{"compound": "Cs2IrFCl5", "space_group": "I4mm", "system": "(100) surface, 10.7 Å film", "method": "HSE03", "calculated electronic band gap [eV]": 0.81}
{"compound": "ReO3-type ScF3", "system": "chlorine substituting for fluorine (ClF), 1 in 24", "method": "PBEsol", "substitutional energy [eV]": 2.90}
{"compound": "Al1 B4 Ti3", "space_group": "Pmmm", "system": "neutral vacancy on the boron sublattice (VB) (8-fold site), 32-atom cell", "method": "PBEsol+DMFT", "largest paramagnetic-state d-shell local moment at long times [Bohr magnetons]": 0.114, "largest instantaneous d-shell magnetic moment [Bohr magnetons]": 1.601}
{"compound": "Ga1 Ti1 Zn1", "system": "thin (11-20)-oriented layer, about 8 Å thick", "method": "vdW-DF-cx", "calculated electronic band gap [eV]": 0.00}
{"compound": "Ca3 In1 Rh8", "space_group": "R3m", "system": "palladium substituting for rhodium (PdRh) (site 2 of 4), 1 in 32", "method": "optB88-vdW", "density of electronic states g(E) within roughly 0.4 eV on either side of the Fermi level [states/eV per atom]": 1.020}
{"compound": "Ge1 Mg2 Se4", "space_group": "I-42m", "system": "(101) slab, 10.5 Å film", "method": "r2SCAN", "ionization potential (IP) [eV]": 6.40}
{"compound": "Ga1 In1 Nb6", "space_group": "Pm-3", "method": "PBEsol+DMFT", "largest paramagnetic-state d-shell local moment at long times [Bohr magnetons]": 0.188, "largest instantaneous d-shell magnetic moment [Bohr magnetons]": 1.746, "mass enhancement m*/m": 1.143}
{"compound": "Cr2 Nb1 Se6", "space_group": "C2/m", "method": "r2SCAN", "density of electronic states g(E) within roughly 0.2 eV on either side of the Fermi level [states/eV per atom]": 0.324, "spin polarization around the Fermi energy [%]": 40.51, "maximum spin magnetic moment on a single atom [Bohr magnetons]": 2.851}
{"compound": "Ag4 Ba2 In1 Sn3", "space_group": "C222", "system": "germanium substituting for tin (GeSn) (5-fold site), 1 in 9", "method": "PBEsol", "substitutional energy [eV]": 0.18}
{"compound": "Cd1 O3 Sr2", "space_group": "P-3m1", "method": "PBEsol", "heat of formation [eV atom⁻¹]": -2.22}
{"compound": "NbSnPtS6", "space_group": "P3m1", "system": "Al substituting for Pt, 1 in 4", "method": "r2SCAN", "density of electronic states g(E) within roughly 0.4 eV on either side of the Fermi level [states/eV per atom]": 0.413}
{"compound": "Br4 Cl2 Rb2 Ti1", "space_group": "I4/mmm", "method": "r2SCAN", "V/N [Å³/atom]": 31.1}
{"compound": "Ag2 Ca3 F8", "space_group": "P2/m", "method": "r2SCAN", "V/N [Å³/atom]": 18.1}
{"compound": "alpha-Co2Si", "method": "PBEsol+DMFT", "largest paramagnetic-state d-shell local moment at long times [Bohr magnetons]": 0.270, "largest instantaneous d-shell magnetic moment [Bohr magnetons]": 1.406}
{"compound": "Mg1 Rh4 Sr1", "space_group": "F-43m", "system": "neutral vacancy on the strontium sublattice (VSr), 24-atom cell, from the pure elements", "method": "r2SCAN", "defect formation energy [eV]": 2.56}
{"compound": "C2 P1 Se1 Zr4", "space_group": "P-6m2", "method": "r2SCAN+SOC", "density of electronic states g(E) within roughly 0.4 eV on either side of the Fermi level [states/eV per atom]": 0.333}